Q: What does HSE06 give for tetragonal SrCuSeF (P4/nmm)?
A: The enthalpy of formation is -2.23 eV per atom.

Task: estimate the HSE06 result for cubic In4SnS4 (Pa-3).
Answer: enthalpy of formation -0.60 eV per atom